Simulation summary

MgHf6Rh5 in Immm was studied in r2SCAN, where its reflectance trough wavelength equals 450 nm and its reflectance at the dip equals 37 %.

BaSrNi4Ge2 in P-6m2 was studied in r2SCAN, where its reflectance trough wavelength equals 600 nm and its reflectance at the dip equals 42 %.